Computed values

1. IrCoNi2Si4 [Pm], +3% biaxial strain in the (001) plane: BLYP calculated bandgap energy 0.0 eV
2. CdZnAl4O8 [F-43m]: rSCAN (remark: doubtful) hole effective mass (harmonic mean over directions) 0.942 mₑ
3. AlInMgO4 [R3m, No. 160]: SevenNet-l3i5 (machine-learned potential) G_VRH 61.44 GPa, VRH Young's modulus 162.3 GPa, c11 228.9 GPa, c12 116.3 GPa, c13 105.0 GPa, c33 248.2 GPa
4. Ge4Si [I-4m2]: GFN1-xTB (tight binding) atomic volume 24 Å^3/atom